Zr4Si4Se3S in I4mm
functional: hybrid DFT (HSE06)
remark: doubtful: it includes the strain energy of another functional's geometry
E_mix (ref. ZrSiS and ZrSiSe, both P4/nmm): 8.626 meV/atom